First-principles data

At the SevenNet-0+D3(BJ) (machine-learned potential) level, ScYAl$_{2}$O$_{6}$ (space group I$\bar{4}$2m) shows a ΔE$_{f}$ of -3.33 eV atom⁻¹.
According to vdW-DF2, WGeSi (space group I4mm) (+0.75% biaxial strain in the (100) plane) has a D(E) averaged from about 0.2 eV below to about 0.2 eV above E$_{F}$ of 0.189 states/eV per atom and a Fermi-surface average of v$_{F}$ of 4.714 10⁵ m/s.
At the DFT (PBEsol) level, Ta$_{2}$NbN$_{3}$ (space group Imm2) (+1.2% uniaxial strain along [001]) shows a computed band gap of 0.00 eV.
At the PET-OMat-S (machine-learned potential) level, PdNi$_{5}$Sn$_{2}$ (space group Pmm2) shows an average volume per atom of 13.6 Å³ per atom.